CuAsS2 (space group Pnma, No. 62) by PET-MAD-S 1.6 (machine-learned potential) => bulk modulus 34 GPa
schiavinatoite (BNbO4) by PBEsol => bulk modulus 274 GPa
CrFe4Cu (space group F-43m) by PBEsol (remark: doubtful) => bulk modulus 175 GPa
La2Rh4ZnGe3 (space group P-4m2, No. 115) by MACE-MPA-0 (machine-learned potential) => bulk modulus 109 GPa